First-principles data

| crystal | space group | system | functional | remark | work function [eV] |
|---|---|---|---|---|---|
| MgFe6Ge4 | - | (0001) film, about 13 Å thick (on the ordered crystal's own axes), with Pb for the outermost Ge | MS-B86bl | doubtful | 3.9 |
| CuIn | I4/m | (100) facet, 9.4 Å film | HISS | - | 4.2 |
| VIr3In2 | P4/mmm | (101) facet, 8.4 Å film | vdW-DF-cx | - | 4.0 |
| Ti3MoC3 | Cmcm | (001) facet, 6.4 Å film | r²SCAN+SOC | - | 4.1 |